Compound	System	Functional	Remark	log10(k/s⁻¹) for barrier crossing at 25 °C	log10(k/s⁻¹) for barrier crossing at 250 °C	log10(k/s⁻¹) for barrier crossing at 600 °C
Si(111) capped by a monolayer of H, one on each topmost Si	etch step (*Si)GeHF2 → *SiH + GeF2(g) (GeF2 leaving), 1.15 nm² cell	transition-state theory on HSE06-D3(BJ)//r²SCAN+rVV10	r2SCAN+rVV10 missed its lab check on barriers	-18.7	-5.2	2.1